Calculated properties

Crystal; Symmetry; Functional; Lead of the best altermagnetic order over the best other [meV per magnetic atom]
orthorhombic Ti3O5; Cmc21; r2SCAN+U; -7.8
orthorhombic SrCoN; Cmcm; r2SCAN meta-GGA; -29.5
monoclinic RuO(PO4); C2/c; r2SCAN meta-GGA; -30.8
orthorhombic MnMoO4; Pnma; r2SCAN meta-GGA; -2.8